Calculated properties

Within r2SCAN+U, Y2MoO5 (space group Pnma, #62) (at 300 K) is found to have a cubic anharmonic force as a percentage of the harmonic force at classical thermal displacements of 12, a four-phonon share of heat-carrying phonon scattering in per cent of 3 and a coherence contribution to lattice thermal conductivity in percent of 7.
Within r2SCAN+rVV10, chalcopyrite silver aluminum ditelluride (at 300 K) is found to have a κL along a of 1.6 W m-1 K-1, a b-direction phonon thermal conductivity kph of 1.6 W m-1 K-1 and a κ_lat (c axis) of 1.4 W m-1 K-1.
Electrons in hexagonal boron nitride was studied in HSE06+SOC, where its maximum PF/τ at 300 K equals 6.4 ×10¹⁰ W/(m K² s), its maximum PF/τ at 600 K equals 18 ×10¹⁰ W/(m K² s) and its maximum PF/τ at 900 K equals 39 ×10¹⁰ W/(m K² s).
Within r2SCAN, Mg7SiN6 (space group Ibam, #72) (at 300 K) is found to have a frequency below which phonons contribute 50% of κL in 100 nm grains of 104 cm-1 and a frequency below which phonons contribute 90% of κL in 100 nm grains of 307 cm-1.